rev-vdW-DF2//r²SCAN+rVV10 gives the reaction O-H* + SiMe3Cl + NH3 → O-SiMe3* + NH3·HCl (first ligand exchange) on α-cristobalite SiO2(101) with 4.9 single silanols per nm² (1.63 nm² cell) (remark: not checked against measurements) a co-adsorption energy of both molecules before reaction, negative if bound of -1.14 eV and a reaction energy to the adsorbed product state, referenced to the separated reactants, before desorption of -1.63 eV.
HSE06-D3(BJ)//r²SCAN+rVV10 gives the etch step (*Si)SiCl3 + HF(g) + H2O(g) → *SiH + H2O(g) + SiCl3F(g) (HF breaking the last Si-Si back bond, with H2O as the proton's relay) on mono-H-terminated Si(111), one H per top-layer Si (1.15 nm² supercell) (remark: not checked against measurements) a co-adsorption energy of both molecules before reaction (negative if bound) of -0.74 eV, a ΔE_r from isolated reactants to desorbed products of -0.62 eV, a reaction energy to the adsorbed products, referenced to the separated reactants, excluding desorption of -1.11 eV and an energy to desorb both gaseous products of 0.49 eV.